Simulation summary

Crystal  Case  Functional  Remark  Outward kinetic energy left to the Ta once it has escaped (estimated after a recoil of 9.841 eV) [eV]  Outward kinetic energy left to the Ta once it has escaped (estimated after a recoil of 12.82 eV) [eV]
bare Ta(100) surface  recoil ejection of Ta from the surface, kick along the outward normal to the Ta atom, which has 9 Ta-Ta bonds to the surface and is outermost, 0.87 nm² cell at 0 K  r2SCAN molecular dynamics  not checked against measurements  0.44  3.48